monoclinic Ni5Ir (space group No. 12), (100) facet by r2SCAN -> E_surf 2.3 J m-2
orthorhombic CoInSn (space group No. 62), (010) facet by r2SCAN -> E_surf 0.8 J m-2
cubic Zr6Cu7Zn16 (space group No. 225), (111) facet by r2SCAN -> E_surf 1.7 J m-2
orthorhombic La2Ni4Zn5 (space group No. 69), (131) facet, no spin by r2SCAN -> E_surf 1.2 J m-2
Ti2GeN (space group P63/mmc), (10-12) surface by r2SCAN -> E_surf 1.8 J m-2
tetragonal BaCu4S4 (space group No. 87), (110) facet by r2SCAN -> E_surf 0.5 J m-2
wurtzite HgS, (11-20) facet by PBEsol -> E_surf 0.2 J m-2
Cu2ZnCl4 (space group I-42m), (101) surface by r2SCAN -> E_surf 0.1 J m-2